First-principles data

3C-SiC, phosphorus in an interstitial position, charge +5, no free-carrier scattering, 1e20 defects/cm³ by PBEsol (partly with r2SCAN force constants) + T-matrix and Boltzmann transport (remark: the same calculation in r2SCAN missed its lab check on dopants that give free carriers; the defect's scattering is probably a little low; may not be converged in the phonon mesh) -> κph at T = 200 K 219 W/(m·K), κph at T = 400 K 126 W/(m·K), κph at T = 600 K 92.9 W/(m·K)